According to r2SCAN, an O atom (bonded to 3 Ga; 2.74 Å from the defect) at an O vacancy holding one H (charge -1; as H on metal; the missing O was bonded to 1 In and 2 Ga; nearest metals Ga at 1.8 Å, In at 2.1 Å, Ga at 2.4 Å, In at 3.0 Å and Ga at 3.6 Å) in amorphous In-Ga oxide (In:Ga = 1:2) (remark: such values missed their lab check; a learned potential made the glass; it may ionize in a larger cell; metals trap two of the electrons, and in HSE06 such forms are almost never as stable as charge +1) has a ¹⁷O QCC (C_Q) of 4.68 MHz and an asymmetry parameter of the nuclear quadrupole interaction of 0.42.
At the r2SCAN level, an O atom (bonded to 3 Ga; 2.02 Å from the defect) at an O vacancy (charge 0; the missing O was bonded to 3 Ga; nearest metals Ga at 1.5 Å, Ga at 1.6 Å, Ga at 2.1 Å, Ga at 3.3 Å and Ga at 3.4 Å) in amorphous In-Ga-O with In:Ga = 1:5 (remark: such values missed their lab check; a learned potential made the glass) shows a ¹⁷O QCC (C_Q) of -6.48 MHz and an asymmetry parameter of the nuclear quadrupole interaction of 0.68.